DFT results

Calculations on the Mn impurity on the (0001) surface of Ru in P6$_{3}$/mmc (unreconstructed vicinal (01$\bar{1}$9) surface, close-packed A-type step (square microfacet), alternating A and B steps, average terrace width 10.5 Å, one Mn per 8.1 Å of step length) with r2SCAN+rVV10 on rescaled PBEsol geometries (remark: this method missed its lab check; a single point with large forces left, so relaxing it would change the energy; the sites may be in unlike magnetic states; this functional magnetizes the slab) yield an energy gain on moving from the preferred terrace site to the preferred step site (positive if more stable at the step) of 0.31 eV, a change in step energy per unit length on moving Mn from the terrace to the step of -38 meV/Å, a log10 of the step-to-terrace site occupancy ratio (most stable site of each, dilute Boltzmann estimate at 25 °C) of 5.2, a log10 of the step-to-terrace site occupancy ratio (most stable site of each, dilute Boltzmann estimate at 200 °C) of 3.3 and a log10 of the step-to-terrace site occupancy ratio (most stable site of each, dilute Boltzmann estimate at 400 °C) of 2.3.
With RPBE on rescaled PBEsol geometries, we obtain for the In impurity on the (110) surface of W in Im$\bar{3}$m (unreconstructed vicinal (5 4 $\bar{1}$) surface, steps along [1$\bar{1}$1], terrace width 11.6 Å, one In atom per 8.2 Å of step length) (remark: the same calculation in r2SCAN+rVV10 missed its lab check) an energy gain on moving from the preferred terrace site to the preferred step site (positive if more stable at the step) of 0.38 eV, a change in step energy per unit length on moving In from the terrace to the step of -46 meV/Å, a log10 of the step-to-terrace site occupancy ratio (most stable site of each, dilute Boltzmann estimate at 25 °C) of 6.4, a log10 of the step-to-terrace site occupancy ratio (most stable site of each, dilute Boltzmann estimate at 200 °C) of 4.0 and a log10 of the step-to-terrace site occupancy ratio (most stable site of each, dilute Boltzmann estimate at 400 °C) of 2.8.